First-principles data

Calculations on an O atom (bonded to 3 Zn; 3.54 Å from the defect) at interstitial H (charge +1; as a hydroxyl; nearest metals Ga at 2.3 Å, Zn at 2.6 Å, Ga at 2.7 Å, Zn at 2.9 Å and Zn at 3.1 Å) in amorphous oxide of Ga and Zn in the atomic ratio 1:5 with HSE06 on r2SCAN geometries (remark: such values missed their lab check; a learned potential made the glass) yield a ¹⁷O quadrupolar coupling constant C_Q of 4.45 MHz.
Calculations on germanium replacing nitrogen in alpha-gallium mononitride (charge +2, spin 3/2, about C3v symmetry, nucleus: N with 4 Ga at 1.90 to 1.97 Å, 3.2 Å from the atom with the most spin, mean of 3 alike) with r2SCAN on HSE06 geometries yield a quadrupolar coupling constant CQ for nitrogen-14 of 0.55 MHz and a Voronoi spin population of the atom of 0.093 electrons.
With r2SCAN ΔSCF on r2SCAN+rVV10 geometries, we obtain for an Al atom (bonded to 2 C and Cl, and to 3 Ru of the surface) of intact adsorbed AlMe2Cl on bare Ru(0001) (coverage 0.99 per nm²) (remark: not checked against measurements; at best metastable, as a reacted form is lower) a ΔEB(Al 2p3/2) relative to Al bound to 2 C and Cl in gaseous Me2AlCl, after adding the work function Φ of the adsorbate-free surface of -2.51 eV, an initial-state part of the Al 2p3/2 shift (relative to Al bonded to 2 C and Cl in gaseous AlMe2Cl, after adding the adsorbate-free surface's work function) of 0.57 eV and a final-state (screening) part of the Al 2p3/2 shift (relative to Al bonded to 2 C and Cl in gaseous AlMe2Cl, after adding the adsorbate-free surface's work function) of -3.08 eV.
Calculations on one Pd atom on free-standing pristine graphene sheet under 4% biaxial tension with HSE06+rVV10 on r2SCAN+rVV10 geometries (remark: the same calculation in r2SCAN+rVV10 missed its lab check) yield an E_bind at the most favourable binding site, free-atom reference, positive when bound of 1.44 eV and an energy at the penetration transition state, referenced to the free atom of 8.45 eV.